DFT results

PET-OMAD-S (machine-learned potential) gives Mo2Ga2C (P63/mmc) a shear modulus (Hill average) of 40.55 GPa, a Young's modulus (Hill average) of 110.6 GPa, an elastic constant C11 of 180.4 GPa, an elastic constant C12 of 74.39 GPa, an elastic constant C13 of 117.5 GPa and an elastic constant C33 of 323.1 GPa.